* low-density amorphous structure of InGaZnO₄ at 5.53 grams per cubic centimetre, O atom (neighbours Ga at 1.81 Å (which has 5 O), Zn at 1.93 Å (4 O), Zn at 1.96 Å (4 O); 3.48 Å from the defect) at an O vacancy holding one H (charge +1; as H on metal; the missing O was bonded to 1 Ga and 3 Zn; nearest metals Ga at 1.9 Å, Zn at 2.1 Å, Zn at 2.7 Å, Zn at 3.3 Å and Zn at 3.4 Å): LAK on r2SCAN geometries (remark: such values missed their lab check; a learned potential made the glass) NQCC C_Q for ¹⁷O -3.20 MHz, asymmetry parameter of the nuclear quadrupole interaction 0.82